First-principles data

| Crystal | Symmetry | Method | Remark | Result |
|---|---|---|---|---|
| HfZr3WC5 | R3m | PET-OMAD-S (machine-learned potential) | - | Voigt–Reuss–Hill shear modulus 166.6 GPa; isotropic Young's modulus in the Voigt–Reuss–Hill (VRH) scheme 407.7 GPa; C11 458.0 GPa; C12 130.3 GPa; C13 151.3 GPa; C33 434.0 GPa |
| HfCoSi | F-43m | MACE-MPA-0 (machine-learned potential) | - | Voigt–Reuss–Hill shear modulus 72.19 GPa; isotropic Young's modulus in the Voigt–Reuss–Hill (VRH) scheme 191.7 GPa; C11 291.4 GPa; C12 132.5 GPa; C44 67.72 GPa; Poisson's ratio (Voigt–Reuss–Hill average) 0.328 |
| TaV2WCN3 | P3m1 | PET-OMAD-S (machine-learned potential) | - | Voigt–Reuss–Hill shear modulus 210.5 GPa; isotropic Young's modulus in the Voigt–Reuss–Hill (VRH) scheme 518.1 GPa; C11 548.8 GPa; C12 170.0 GPa; C13 188.7 GPa; C33 718.4 GPa |
| WNbSi4 | Cmme | PET-OMAD-S (machine-learned potential) | - | Voigt–Reuss–Hill shear modulus 135.2 GPa; isotropic Young's modulus in the Voigt–Reuss–Hill (VRH) scheme 326.2 GPa; Poisson's ratio (Voigt–Reuss–Hill average) 0.206; longitudinal sound speed in the polycrystalline material 6.862 km s⁻¹; transverse sound velocity vt of the polycrystalline aggregate 4.175 km s⁻¹; Debye temperature derived from elastic moduli 571.3 K |
| ZrSi2GeO8 | P-1 | rigid-ion Morse (force field) | - | Voigt–Reuss–Hill shear modulus 138.1 GPa; isotropic Young's modulus in the Voigt–Reuss–Hill (VRH) scheme 356.4 GPa; Poisson's ratio (Voigt–Reuss–Hill average) 0.291; longitudinal sound speed in the polycrystalline material 9.684 km s⁻¹; transverse sound velocity vt of the polycrystalline aggregate 5.259 km s⁻¹; Debye temperature derived from elastic moduli 820.6 K |
| PdCu3As2 | P-4m2 | MACE-MPA-0 (machine-learned potential) | - | Voigt–Reuss–Hill shear modulus 15.07 GPa; isotropic Young's modulus in the Voigt–Reuss–Hill (VRH) scheme 43.21 GPa; C11 133.9 GPa; C12 90.50 GPa; C13 92.93 GPa; C33 164.6 GPa |
| PtRuGeSi | Pmn21 | MACE-MPA-0 (machine-learned potential) | doubtful: it relaxed to a cell whose proportions differ from the given one's by over 8% | Voigt–Reuss–Hill shear modulus 74.30 GPa; isotropic Young's modulus in the Voigt–Reuss–Hill (VRH) scheme 195.2 GPa |
| Ti2Zr2MoC5 | R3m | MACE-MPA-0 (machine-learned potential) | - | Voigt–Reuss–Hill shear modulus 164.3 GPa; isotropic Young's modulus in the Voigt–Reuss–Hill (VRH) scheme 406.2 GPa; C11 454.8 GPa; C12 138.6 GPa; C13 164.2 GPa; C33 464.6 GPa |
| Ge2N2O | Cmc2_1 | DFT (PBE) | - | Voigt–Reuss–Hill shear modulus 59.78 GPa; isotropic Young's modulus in the Voigt–Reuss–Hill (VRH) scheme 143.5 GPa |
| Al2PAs | P3m1 | GFN1-xTB (tight binding) | - | Voigt–Reuss–Hill shear modulus 32.96 GPa; isotropic Young's modulus in the Voigt–Reuss–Hill (VRH) scheme 85.20 GPa; C11 116.7 GPa; C12 51.72 GPa; C13 35.46 GPa; C33 137.2 GPa |
| HYO2 | Pmn2_1 | PET-OMAD-S (machine-learned potential) | - | Voigt–Reuss–Hill shear modulus 60.08 GPa; isotropic Young's modulus in the Voigt–Reuss–Hill (VRH) scheme 152.8 GPa; Poisson's ratio (Voigt–Reuss–Hill average) 0.272; longitudinal sound speed in the polycrystalline material 6.524 km s⁻¹; transverse sound velocity vt of the polycrystalline aggregate 3.652 km s⁻¹; Debye temperature derived from elastic moduli 540.4 K |
| MnMgCl2Br2 | C2/m | rVV10 | - | Voigt–Reuss–Hill shear modulus 10.97 GPa; isotropic Young's modulus in the Voigt–Reuss–Hill (VRH) scheme 28.36 GPa; maximum atom-resolved spin moment 4.351 Bohr magnetons |
| Ta3Mo3ZnGe | R3 | PET-OMAD-S (machine-learned potential) | - | Voigt–Reuss–Hill shear modulus 93.13 GPa; isotropic Young's modulus in the Voigt–Reuss–Hill (VRH) scheme 242.5 GPa; C11 323.8 GPa; C12 138.7 GPa; C13 150.7 GPa; C33 309.9 GPa |
| CsLuAg8Sb4 | C2/m | PET-OMAD-S (machine-learned potential) | - | Voigt–Reuss–Hill shear modulus 15.57 GPa; isotropic Young's modulus in the Voigt–Reuss–Hill (VRH) scheme 42.67 GPa |
| Sr2NbSnO6 | P4/mmm | MACE-MPA-0 (machine-learned potential) | - | Voigt–Reuss–Hill shear modulus 72.06 GPa; isotropic Young's modulus in the Voigt–Reuss–Hill (VRH) scheme 182.9 GPa; C11 227.8 GPa; C12 106.4 GPa; C13 65.17 GPa; C33 259.8 GPa |
| Sc3GaGe | Pm-3m | DFT (PBE) | - | Voigt–Reuss–Hill shear modulus 36.57 GPa; isotropic Young's modulus in the Voigt–Reuss–Hill (VRH) scheme 90.61 GPa; C11 167.1 GPa; C12 3.16 GPa; C44 19.83 GPa; Poisson's ratio (Voigt–Reuss–Hill average) 0.239 |